Computed values

## (0001) face of ruthenium with 25% of its hcp hollows filled by oxygen in a 2×2 superstructure, surface Ru atom (bonded to 9 Ru, and to N of the adsorbate; 1.2 Å below the adsorbate-free surface's top heavy atom) beside intact adsorbed NH, at a coverage of 0.99/nm²
PBEsol ΔSCF on r2SCAN+rVV10 geometries results
Ru 3d5/2 core-level binding energy relative to E_F (calibrated against one experimental peak): 279.76 eV
Ru 3d5/2 core-level shift with respect to the substrate line: -0.24 eV